[DFT-r2SCAN] GdCoSnH2 in P6_3/mmc: N(EF) with SOC = 0.42 per eV per atom
[r2SCAN+rVV10] RhPdBi6 in C2/m: N(EF) with SOC = 0.44 per eV per atom
[r2SCAN+rVV10] Cu2InTe3 in Cc: N(EF) with SOC = 0.39 per eV per atom
[DFT-r2SCAN] Ti3TaMo8 in Immm: N(EF) with SOC = 0.64 per eV per atom
[DFT-r2SCAN] V5Ir in Cmmm: N(EF) with SOC = 0.68 per eV per atom, spin-orbit-corrected cohesive energy E_coh = 5.28 eV/atom
[DFT-r2SCAN] Sr3Pt3In in C2/m: N(EF) with SOC = 0.37 per eV per atom
[DFT-r2SCAN] La2MnPt3Ge4 in P-4m2: N(EF) with SOC = 0.43 per eV per atom
[DFT-r2SCAN] Ta4NiIr in I422: N(EF) with SOC = 0.81 per eV per atom, spin-orbit-corrected cohesive energy E_coh = 7.23 eV/atom
[DFT-r2SCAN] Ta3V8Al in R3m: N(EF) with SOC = 1.04 per eV per atom, spin-orbit-corrected cohesive energy E_coh = 5.35 eV/atom
[r2SCAN+rVV10] Sr2CaSnN in P4/mmm: N(EF) with SOC = 0.55 per eV per atom
[DFT-r2SCAN] Ba5Pd2Au5 in C2/m: N(EF) with SOC = 0.52 per eV per atom
[DFT-r2SCAN] Ba3Au3O in C2/m: N(EF) with SOC = 0.58 per eV per atom
[DFT-r2SCAN] Sr2MgAu7 in P-4m2: N(EF) with SOC = 0.46 per eV per atom
[r2SCAN+rVV10] Nb2WSe6 in C2/m: N(EF) with SOC = 0.30 per eV per atom
[DFT-r2SCAN] YTa6C3S6 in C2/m: N(EF) with SOC = 0.23 per eV per atom, spin-orbit-corrected cohesive energy E_coh = 6.82 eV/atom
[DFT-r2SCAN] Au6AlBi in P4/mmm: N(EF) with SOC = 0.32 per eV per atom